First-principles data

Within rev-vdW-DF2, adsorbed CO2 on the NH-terminated TiN(111) surface, with NH groups occupying all of the next N positions (non-dissociative adsorption, θ = 1.08 nm⁻²) (remark: not checked against measurements; an idealized termination; at best metastable, as a reacted form is lower in r2SCAN+rVV10) is found to have a binding energy to the surface (negative if bound) of -0.15 eV.
One impact of a neutral 25 eV Cl atom on rearranged form of amorphous SiO2 with F (incident at 90° to the surface plane, undeflected path 0.56 Å from F and 0.92 Å from Si, respectively 1.4 and 2.3 Å beneath the highest host atom, depth positive below that atom, target temperature 0 K) was studied in r²SCAN molecular dynamics (remark: one trajectory, not a mean; a learned potential made the glass), where its projectile kinetic energy Ek at time 0.8 fs equals 25.05 eV, its projectile kinetic energy Ek at time 6.2 fs equals 25.03 eV, its projectile kinetic energy Ek at time 11.6 fs equals 24.17 eV, its projectile kinetic energy Ek at time 17.3 fs equals 17.36 eV, its projectile kinetic energy Ek at time 20.3 fs equals 11.83 eV and its projectile kinetic energy Ek at time 26 fs equals 6.15 eV.
A surface Ir atom (bonded to 9 Ir, and to Cl of the adsorbate; 0.1 Å above the adsorbate-free surface's top heavy atom; one of 2 alike) beside intact adsorbed TiCl4 on clean Ir(111) (adsorbed at a surface density of 0.98 × 10¹⁴ per cm²) was studied in r²SCAN on r²SCAN+rVV10 geometries, where its net Bader charge of the iridium atom in the ground state equals 0.07 e and its Bader charge on Ir in the core-hole state, including the charge of the hole equals -0.09 e.
Within ωB97M-V/C-PCM//B3LYP-D4 with no outer waters and a literature proton hydration energy, the solution equilibrium C2H5NO2 ⇄ C2H4NO2⁻ + H⁺ (solvent: water) (ligand, in any protonation state: acetohydroxamate) (remark: the same calculation in ωB97M-V/SMD missed its lab check) is found to have a −log₁₀ Ka (T = 25 °C) of 17.8.